Compound, Symmetry, Case, Theory, Remark, "Eb to the dislocation (Eb > 0 attractive), EF at midgap, q_core = -1, q_bulk = +1 [eV]", "Defect–dislocation interaction energy at defect charge q = +1, with attraction counted as positive [eV]"
Si, "Fd3̄m, No. 227", "Cl on an interstitial site at the Shockley partial with a 30° angle between Burgers vector and dislocation line, Burgers vector 1/6⟨112⟩, line along ⟨110⟩, glide plane (111), core structure: glide set, with its core atoms paired along the line, one defect per 15.4 Å of line", r2SCAN, this method missed its lab check, 2.20, 1.70